rev-vdW-DF2 predicts that Ir(hfac)(CO)2 adsorbed on Ir(211) (hfac: hexafluoroacetylacetonate) (remark: some starts fell apart, so it may be short-lived) has an intramolecular Ir–O bond length of the adsorbed species of 2.23 Å and a maximum C-F bond length within the adsorbate of 1.36 Å.